NaSr₂Pb₂B₃N₆ (Fmmm, orthorhombic) by LMBJ → calculated band gap 1.48 eV
Pb₅SnZnSe₇ (R3m, rhombohedral) by r2SCAN → formation energy -0.59 eV/atom
C54 TiGe₂, +0.5% biaxial strain in the (010) plane by r2SCAN → longest distance from Ge to its first shell of neighbours 2.923 Å, strain normal to the (010) plane -0.140 %
IrNi₃Ge₂Si₂ (Pm, monoclinic) by r2SCAN → density of states within about 0.2 eV of the Fermi level 0.269 states/eV per atom